Calculations on the gas-phase reaction CF2C(OH)CHC(CF3)OH → CF3C(O)CHC(CF2)OH + H with a collision-limit estimate on r2SCAN-D4//PBE0-D3(BJ) with Lindemann falloff (remark: not checked against measurements) yield an upper bound on the rate constant as log10(k/s⁻¹), 300 °C, 100 Pa N2 of -7.1.